r²SCAN gives a Zn atom (bonded to 4 O; 2.45 Å from the defect) at an O vacancy holding one H (charge -1; as H on metal; the missing O was bonded to 2 In and 1 Zn; nearest metals In at 2.1 Å, In at 2.1 Å, Zn at 2.2 Å, Zn at 2.7 Å and Zn at 3.6 Å) in amorphous InGaZnO4 of low density (4.75 g/cm³) (remark: not checked against measurements; a learned potential made the glass; metals trap two of the electrons, and in HSE06 such forms are almost never as stable as charge +1; without the cell's charged background, about 0.2 eV higher per unit of positive charge; with the core hole its sign may differ) a Zn 1s XPS binding energy shift (initial-state approximation) referenced to the mean of all Zn sites in the defect-free film of 0.14 eV and a Zn 1s binding energy shift in the initial-state approximation, relative to the same atom without the defect of -0.51 eV.